When Ge2SnSi3C6 (space group P1) is calculated with GGA-PBEsol (remark: doubtful: the cell and its end members may not have kept one structure), the ΔE_mix vs. Cm GeSi2C3 and Cm GeSn2C3 is 61.31 meV/atom.